Computed values

We ran DFT-PBEsol on MnP-type FeAs [Pnma] ((100) biaxial strain, ε = +1.5%) and found that its net moment is 0.00 μB/atom.
When TaNbSe5 [Amm2] is calculated with SevenNet-l3i5 (machine-learned potential), the energy of formation is -0.42 eV/atom.
We ran DFT-PBE on Fe2CoNi [R-3m] and found that its density of states within about 0.2 eV of the Fermi level is 1.179 states/eV per atom, its mean Fermi velocity is 2.506 10⁵ m/s, its spin polarisation near the Fermi level is -58.09 % and its largest spin moment on one atom is 2.419 μB.
We ran DFT-PBEsol on LaRe3Si2 [P6/mmm] (remark: doubtful) and found that its density of states within about 0.2 eV of the Fermi level is 0.768 states/eV per atom.